Simulation summary

According to r²SCAN, substitutional Os (Os_C) in C (carbon) in Fd-3m (spin-polarized, total moment 1 μB at charge state +1 and 0 μB at charge state 0) (remark: one charge would lose its carrier to a band) has a generalised configuration coordinate offset ΔQ between the +1 and 0 charge states of 0.21 amu^½ Å and a max. atomic displacement, +1/0 of 0.01 Å. At the PBEsol ΔSCF on r2SCAN+rVV10 geometries level, a C atom (in C4H10Ga; bonded to 2 H, C and Ga) of reacted GaEt3 (split into C4H10Ga (on W) and C2H5 (on W)) on pristine W(110) (areal coverage of 0.88 per square nanometer) (remark: not checked against measurements; other products may be lower) shows a core-level C 1s binding-energy shift (relative to C bonded to 2 H, C and Ga in gaseous GaEt3, after adding the adsorbate-free surface's work function) of -0.94 eV. According to rev-vdW-DF2//r2SCAN+rVV10, the reaction N-H* + Ru(EtCp)2 → N-Ru(EtCp)* + EtCpH (Ru(EtCp)2 = bis(ethylcyclopentadienyl)ruthenium) on AlN(0001), with NH2 on three in four of the top Al atoms and NH3 on the rest (1.00 nm² cell) (remark: r2SCAN+rVV10 missed its lab check on barriers; a lower path may exist; the polar slab has an unscreened field) has a transition-state energy referenced to the reactants at infinite separation of 2.79 eV. At the RPBE on r2SCAN+rVV10 geometries level, a hexagonal wurtzite Zn₀.₆₇Mg₀.₃₃O(0001) slab between the Ta-terminated (111) surfaces of two TaN electrodes shorted together (thickness: 8 cation planes, alloy ordering: zigzag chains of the minority cation, electrodes: B1 TaN strained to the film, domain state: single) (remark: the same calculation in r2SCAN+rVV10 missed its lab check; an interface reacted; carriers spilled into the film in r2SCAN+rVV10, so barriers and fields reflect a pinned band edge, not the interface; includes any change in the interface's bonding) shows an electron barrier change ΔΦn upon polarization switching (away from the electrode minus toward it) of 0.42 eV. According to r²SCAN, an H atom (neighbours Zn at 1.78 Å (which has 4 O); nearest O at 2.42 and 2.59 Å) with the most spin in its sphere at interstitial H (charge 0; as H on metal; nearest metals Zn at 1.8 Å, Zn at 2.7 Å, Ga at 3.0 Å, Ga at 3.3 Å and Ga at 3.3 Å) in amorphous form of InGaZnO₄ (remark: a learned potential made the glass; this form is never the stable one in HSE06) has a one-third of the trace of the ¹H hyperfine tensor of 1113 MHz, a smallest-magnitude principal value of the ¹H hyperfine tensor of 1111 MHz, a middle eigenvalue of the ¹H hyperfine matrix (ordered by magnitude) of 1113 MHz and a principal ¹H hyperfine coupling constant of greatest magnitude of 1115 MHz. At the DD-PBE0 on HSE06 geometries level, Si-site As (As_Si) in beta-silicon nitride (charge -2, spin 1/2, about C1 symmetry, nucleus: N with 2 Si at 1.64 Å, 2.46 Å from the atom with the most spin) (remark: this charge is never the stable one) shows an isotropic part of the nitrogen-14 hyperfine tensor of 43.6 MHz, a nitrogen-14 anisotropic hyperfine parameter (A∥ − a)/2 of 5.92 MHz, a ¹⁴N nuclear quadrupole coupling constant of -1.49 MHz and an integrated spin magnetization in the atom's Voronoi volume of 0.132 electrons. According to transition-state theory on r2SCAN+rVV10 (no better than guessing on published processes), the initial uptake of tricarbonyl(trimethylenemethane)ruthenium after the inhibitor methanethiol (100 Pa; a full layer wherever it stays) on clean TiN(100) vs. amorphous Si₃N₄ (4.3 NH₂/nm², 4.3 NH/nm²) (precursor supplied at 10 Pa) (remark: this method missed its lab check on sticking probabilities; first steps on ideal surfaces, not a film's selectivity; one patch of a glass that a learned potential made; the limits are for a further step that takes 1 s or no time; the slab has a lower form; this approach missed its lab check on selectivity; uptake on TiN(100) is rough) has a lower-bound estimate of the decadic logarithm of the uptake-rate ratio of TiN(100) to Si₃N₄ at 150 °C of -14.3, a lower-bound estimate of the decadic logarithm of the uptake-rate ratio of TiN(100) to Si₃N₄ at 250 °C of -11.9, a lower-bound estimate of the decadic logarithm of the uptake-rate ratio of TiN(100) to Si₃N₄ at 350 °C of -10.3, an upper end of the estimated range of log10 of the TiN(100)-to-Si₃N₄ uptake rate ratio at 150 °C of -6.7, an upper end of the estimated range of log10 of the TiN(100)-to-Si₃N₄ uptake rate ratio at 250 °C of -4.0 and an upper end of the estimated range of log10 of the TiN(100)-to-Si₃N₄ uptake rate ratio at 350 °C of -3.7. According to r²SCAN, Mn substituting for Al at the Σ5 (310)[001] symmetric tilt grain boundary in L12 Al3Sc (substituting for Al 1.2 Å from the boundary plane, one solute atom per 1.06 nm²) (remark: not checked against measurements) has a segregation energy from substitutional solution in the Al₃Sc bulk (negative when the solute is bound) of -0.50 eV. At the r2SCAN ΔSCF on r2SCAN+rVV10 geometries level, an O atom (in Cl2MoO; bonded to Mo) of reacted MoO2Cl2 (split into Cl2MoO (on N) and O (on Si)) on Si(100)-(2×1) with one NH₂ and one H coadsorbed on each dimer in a non-alternating arrangement along the row (areal coverage of 0.85 per square nanometer) (remark: its lab check passed, but had no case like this; other products may be lower) shows an O 1s binding energy (referenced to the vacuum level of the adsorbate-free surface, calibrated to one measured line) of 534.85 eV. According to HISS, O vacancy near the amorphous Al₂O₃/amorphous InGaZnO₄ interface (a-InGaZnO₄ side, 2.4 Å from interface 1, local coordination 2 Ga + 1 Zn, Fermi level at the valence band maximum of a-InGaZnO₄, O₂ molecule reference) (remark: one site in one model; not checked against measurements) has a formation energy, charge state +1 of 1.29 eV and a formation energy, charge state 0 of 4.22 eV. At the rev-vdW-DF2//r2SCAN+rVV10 level, the etch step (*Ge)2(*GeH)GeH + H2O(g) → (*Ge)2GeH(OH) + *GeH2 (H2O breaking the Ge-Ge dimer bond) on Ge(100)-(2×1), with one H on each dimer atom (1.28 nm² cell) (remark: not checked against measurements) shows an adsorption energy ΔE_ads of the unreacted species (more negative = more strongly bound) of -0.16 eV and an energy of reaction (infinitely separated reactants to product) of 0.10 eV. At the r²SCAN level, a Ga atom (neighbours O at 1.87, 1.88, 1.89, 1.94 and 2.11 Å; nearest metal Ga at 2.92 Å; 3.05 Å from the defect) at interstitial H (charge 0; as H on metal; nearest metals Ga at 1.7 Å, Ga at 2.7 Å, In at 2.9 Å, Ga at 3.0 Å and Ga at 3.1 Å) in In-Ga-Zn oxide (amorphous, 1:2:1 metal atomic ratio) (remark: a learned potential made the glass; this form is never the stable one in HSE06) shows a l = 0 component of the spin population in the atom's PAW augmentation sphere of 0.000 electrons, a np↑ − np↓ within the atomic PAW sphere of -0.001 electrons and a nd↑ − nd↓ in the atom's PAW sphere of 0.000 electrons. According to transition-state theory on rev-vdW-DF2//r2SCAN+rVV10, MoCl5 adsorbed on a full inhibitor layer of aniline (bound by aniline → C6H6N* + ½ H2; 1.9 per nm²) on bare Ru(0001) surface (at a gas pressure of 10 Pa, in a 1.57 nm² simulation cell) (remark: not checked against measurements; its electronic state is in doubt; the inhibitors move aside, over an unknown barrier; with estimated vibrations) has a log10(equilibrium coverage) of the molecularly adsorbed species at 400 °C, as a fraction of sites and with reactions neglected of 0.0. According to PBEsol, interfacial F in the Rh(111)/N-TiN(111) coincidence interface (N-terminated TiN) (Γ = 1/1.00 atoms/nm², 16:13 interface supercell, twisted by 13.9°, TiN lattice strained -0.4% and -0.4%) (remark: the same calculation in r2SCAN missed its lab check; an idealized interface, with no sites tried inside the TiN; a lower, rearranged form isn't counted) has a ΔW_sep per solute atom (Rice-Wang), solute on the TiN fracture surface, negative for embrittlement of -3.20 eV. At the HSE06 (relaxed in HSE06) level, substitutional N at the O site in amorphous Ga₂O₃ (O site, d(Ga–O) = 1.84, 1.84, 1.91 Å in the defect-free cell) (remark: a learned potential made the glass; not checked against measurements, and a related check on crystals missed; one site in one model; may include the glass's own relaxation) shows a correlation energy U of 0.81 eV. At the HSE06 on r2SCAN+rVV10 geometries level, titanium-doped ZrO₂ in the polar Pca2_1 phase, Ti on 6.25% of cation sites ((001)-oriented film at -2% biaxial strain, single Zr₃₀Ti₂O₆₄ special quasirandom structure, lowest unconstrained polarization-switching path found for 32 formula units) shows a calculated electronic band gap (at the transition state) of 4.8 eV. According to ωB97X-D3(BJ), the pre-reaction complex of the gas-phase oxidative addition MoCl₄ + Si₂H₆ → Mo(SiH₃)₂Cl₄ (S = 1) has a bond length d_Si–Si of the cleaving bond of 2.33 Å, a Mayer bond index of the scissile Si–Si bond of 0.92, an internuclear distance R(Mo–Si) for the shorter bond formed on going from reactants to products of 3.19 Å, a Mayer bond order of the shorter Mo-Si bond formed in the reaction of 0.18, a Mo–Si bond length (longer bond formed by the reaction) of 4.01 Å and a Mo–Si bond order (Mayer) for the longer of the bonds formed in the reaction of 0.00. According to ωB97M-V/SMD//B3LYP-D4, Si-N bond scission by aqueous HF in Si(NHSiH₃)₂F-NHSiH₃ (a model cluster for Si3N4) (extra explicit waters: 3, etchant: 1 M, mechanism: associative) (remark: this method missed its lab check) has an Eel(reactant complex) − Eel(separated reactants) of -24.9 kJ/mol, a TS1 electronic energy relative to infinitely separated reactants (Si-F bond forming, 2 H transfers) of -8.5 kJ/mol, an electronic energy of the first intermediate (adduct) relative to the separated reactants of -44.1 kJ/mol, a ΔE_elec of the H-transfer transition state TS2 vs. separated reactants of -43.0 kJ/mol, an electronic energy of the addition intermediate Int2 relative to the separated-reactant asymptote of -81.4 kJ/mol and an electronic energy of the silicon–nitrogen bond cleavage transition state (TS3) referenced to the infinitely separated reactants of -51.8 kJ/mol. According to HSE06 ΔSCF on r2SCAN+rVV10 geometries, an F atom (in F4HOW; bonded to W; one of 4 alike) of the adsorbed product of the step O-WF5* + H2O → O-WF4(OH)* + HF (earlier: WF6 binds at O-H and loses F as HF) on OH-terminated α-cristobalite SiO₂(101) bearing 4.9 single Si–OH groups per square nanometer (areal coverage of 0.61 per square nanometer) (remark: its lab check passed, but had no case like this; the product may have lower forms; less sure, as electrons probably drifted into a level that the hole pulls down) has a F 1s binding energy (referenced to the vacuum level of the adsorbate-free surface, calibrated to one measured line) of 691.37 eV. At the transition-state theory on rev-vdW-DF2//r2SCAN+rVV10 level, the reaction MoCp2H2 → MoH2(C5H5)* + C5H5* (MoCp2H2 = bis(cyclopentadienyl)dihydridomolybdenum) on bare Pt(111) surface (at a gas pressure of 10 Pa, in a 1.07 nm² simulation cell) (remark: this method missed its lab check on sticking probabilities; a higher saddle may lie on the way; its electronic state is in doubt; the adsorbed molecule has a nearly broken bond; the path was followed in a higher electronic state) shows an Arrhenius activation energy of the surface reaction starting from the adsorbed state at 250 °C of 0.37 eV and a log10 of the surface reaction rate constant relative to the adsorbed state, k in s⁻¹, T = 250 °C of 10.2. According to transition-state theory on HSE06-D3(BJ)//r2SCAN+rVV10, HfCl4 adsorbed on a full inhibitor layer of bis(dimethylamino)dimethylsilane (bound by SiMe2(NMe2)2 + H* → SiC4H12N* + C2H7N; 1.8 per nm²), less one molecule per cell, on amorphous Al₂O₃ surface bearing 7.2 OH groups per nm² (at a gas pressure of 10 Pa, in a 1.11 nm² simulation cell) (remark: not checked against measurements; one patch of a glass that a learned potential made; the slab has a lower form; with estimated vibrations) has a log10(equilibrium coverage) of the molecularly adsorbed species at 250 °C, as a fraction of sites and with reactions neglected of 0.0. According to r2SCAN+rVV10//rev-vdW-DF2, atomic C adsorbed on Hf/N-terminated HfN(100) (remark: the same calculation in rev-vdW-DF2 missed its lab check; the program warned about an electronic state) has a formation energy relative to CH₄(g) and H₂(g) of 2.62 eV. According to r²SCAN, Si vacancy in ScSi in Cmcm (remark: this method missed its lab check on diffusion in compounds) has an effective formation energy at 300 °C and exact stoichiometry of 2.12 eV. According to r²SCAN, wurtzite AlN with 25% Ca and 25% Zr on the cation sublattice (cell and ions relaxed to zero stress, single Al₂₄Ca₁₂Zr₁₂N₄₈ SQS cell) (remark: the same calculation in r2SCAN+rVV10 missed its lab check) has a high-frequency dielectric constant perpendicular to the c axis of 5.37 and an ion-clamped dielectric constant parallel to c of 5.54.